Calculated properties

[DFT (r2SCAN)] FeMnO21Pb6Si6Tl (R-3): formation energy from the elements = -2.20 eV atom⁻¹
[DFT (r2SCAN)] BiF3 (bismuth(III) fluoride) (R-3c): formation energy from the elements = -2.51 eV atom⁻¹ [lab value: BiF3 (phase not stated): formation enthalpy = -910.8 kJ/mol (298 K)]
[DFT (r2SCAN)] Al3CrMg2S8 (R-3m): formation energy from the elements = -1.36 eV atom⁻¹
[hybrid DFT (HSE06)] BeO3Pt (R-3c): formation energy from the elements = -1.33 eV atom⁻¹
[DFT (r2SCAN)] L12 TiZn3: formation energy from the elements = -0.22 eV atom⁻¹
[r²SCAN+D4] F6GeO18S8Se2 (P-1): formation energy from the elements = -1.35 eV atom⁻¹
[DFT (r2SCAN)] As2Bi8Si44W23 (P4/mmm): formation energy from the elements = -0.25 eV atom⁻¹
[r²SCAN+rVV10] As2Cd3Si2Te4 (I-42d): formation energy from the elements = -0.27 eV atom⁻¹
[r²SCAN+rVV10] Cs2NaCdBiTe (Pmc21): formation energy from the elements = -0.67 eV atom⁻¹
[DFT (r2SCAN)] B2InMg2 (P63/mmc): formation energy from the elements = -0.13 eV atom⁻¹
[r²SCAN+rVV10] AlCsTe2 (C2/c): formation energy from the elements = -1.01 eV atom⁻¹
[DFT (r2SCAN)] GaLu3Mg2O12Ti2 (I41/acd): formation energy from the elements = -3.32 eV atom⁻¹
[r²SCAN+U] Ag4Mn3O8 (P41212): formation energy from the elements = -1.21 eV atom⁻¹
[DFT (r2SCAN)] SiSe2 (silicon(IV) selenide) (I-4): formation energy from the elements = -0.50 eV atom⁻¹ [lab value: SiSe2 (phase not stated): formation enthalpy = -177.6 kJ/mol (single crystal, 298.15 K, fluorine combustion calorimetry)]
[DFT (r2SCAN)] B4Cs5O12Sc2Tl (P-1): formation energy from the elements = -2.57 eV atom⁻¹
[r²SCAN+rVV10] K2NiF4-type dibarium stannate: formation energy from the elements = -2.70 eV atom⁻¹
[DFT (r2SCAN)] N6TiZr5 (C2/m), spin-restricted: formation energy from the elements = -1.91 eV atom⁻¹
[DFT (r2SCAN)] FeMn3Pt6 (Cm): formation energy from the elements = -0.54 eV atom⁻¹
[DFT (r2SCAN)] CaTe2Y (Fd-3m): formation energy from the elements = -1.71 eV atom⁻¹
[DFT (r2SCAN)] Rh2Te (I4/mmm): formation energy from the elements = -0.22 eV atom⁻¹
[DFT (r2SCAN)] GeO2 (I-42d): formation energy from the elements = -1.75 eV atom⁻¹ [lab value: GeO2 (phase not stated): formation enthalpy = -580 kJ/mol (298 K)]
[DFT (r2SCAN)] N2NbSc (I41/amd): formation energy from the elements = -1.73 eV atom⁻¹
[DFT (r2SCAN)] N4TiZr2 (Fd-3m): formation energy from the elements = -1.63 eV atom⁻¹
[DFT (r2SCAN)] Ba2In2O6 (Amm2): formation energy from the elements = -2.02 eV atom⁻¹